DFT results

Q: What does DFT (r2SCAN) give for ZnBeSe2 (#186)?
A: The theoretical bandgap energy is 2.8 eV.